{"compound": "ordered ZnSe0.25S0.75", "space_group": "P-43m, No. 215", "system": "substitutional Ni on the Zn site, ordered alloy", "method": "r2SCAN", "r_min(Ni–S), charge state q = +1 [angstrom]": 2.26, "nickel displacement from the lattice site in the +1 charge state [angstrom]": 0.01, "r_min(Ni–S), charge state q = 0 [angstrom]": 2.28, "nickel displacement from the lattice site in the 0 charge state [angstrom]": 0.15, "r_min(Ni–S), charge state q = -1 [angstrom]": 2.27, "nickel displacement from the lattice site in the -1 charge state [angstrom]": 0.13}